Simulation summary

[PBEsol (partly with r2SCAN force constants) + T-matrix and Boltzmann transport] 4H-silicon carbide (P63mc), B substituting for C (BC), 1×10²⁰ cm⁻³ defects of charge -1 on quasi-cubic C sites of the 4H lattice, ignoring scattering by free carriers (remark: the same calculation in r2SCAN missed its lab check on dopants that give free carriers; the defect's scattering is probably a little low; the change in the bonds probably reaches beyond the atoms calculated): average inverse relaxation time for phonon-defect scattering at 2 THz = 0.015 ns⁻¹, average inverse relaxation time for phonon-defect scattering at 3 THz = 0.077 ns⁻¹, average inverse relaxation time for phonon-defect scattering at 4 THz = 0.25 ns⁻¹, average inverse relaxation time for phonon-defect scattering at 6 THz = 1.6 ns⁻¹, average inverse relaxation time for phonon-defect scattering at 8 THz = 13 ns⁻¹, average inverse relaxation time for phonon-defect scattering at 12 THz = 18 ns⁻¹